Computed values

PBEsol predicts that vanadium at the titanium position (site 2 of 2) in γ-trititanium pentoxide (site fraction 1/12) has a ΔE_sub of 1.56 eV. PBEsol predicts that the Si_P defect in ε-vanadyl phosphate [#9] (site fraction 1/4) has a ΔE_sub of 1.05 eV. HSE06 predicts that the Pd_Ti defect in titanium disulfide [#141] (site fraction 1/8) (remark: doubtful: it includes the strain energy of another functional's geometry) has a ΔE_sub of 4.04 eV. SevenNet-0 (machine-learned potential) predicts that the W_Hf defect in Mg₂HfIn [#123] (site fraction 1/8) has a ΔE_sub of 1.92 eV.